Simulation summary

- Ag2ZrS3 (No. 9): r²SCAN r2SCAN band gap without spin-orbit coupling 0.95 eV